First-principles data

formula; space group; case; functional; remark; isotropic component of the ¹⁷⁷Hf hyperfine tensor [MHz]; ¹⁷⁷Hf anisotropic hyperfine parameter b (A∥ = a + 2b) [MHz]
HfZrO4; Pc; C on O's site next to Sr on Hf's site, polar orthorhombic phase, Hf and Zr in alternate (001) planes, charge +1, spin 1/2, on the O site with 2 Hf and 2 Zr at a mean 2.19 Å, about C1 symmetry, nucleus: Hf with 6 O at 2.04 to 2.18 Å and 1 C at 2.36 Å, 2.36 Å from the atom with the most spin; hybrid DFT (HSE06); "this charge is never the stable one; the isotropic part lacks core polarization"; 3.87; 4.05
o-hafnium(IV) oxide; Pca21, no. 29; yttrium–zirconium complex (Y_Hf–Zr_Hf), charge +1, spin 1, about C1 symmetry, nucleus: Hf with 7 O at 2.02 to 2.18 Å, 2.18 Å from the atom with the most spin; PBEsol on HSE06 geometries; "the electron may be partly the host's own; the isotropic part lacks core polarization"; -11.0; -0.22
zircon-type hafnium(IV) silicate; -; antimony on the hafnium site (Sb_Hf), charge -2, spin 1/2, about D2d symmetry, nucleus: Hf with 8 O at 2.03 to 2.39 Å, 3.64 Å from the atom with the most spin, mean of 4 alike; PBEsol on HSE06 geometries; "this charge is never the stable one; the isotropic part lacks core polarization"; -4.72; -0.91